ordered NbAs0.5P0.5 (Imm2) (biaxially strained by +2% in the (100) plane, cell otherwise fixed) was studied in PBE+SOC, where its density of electronic states g(E) within roughly 0.2 eV on either side of the Fermi level equals 0.186 states/eV per atom.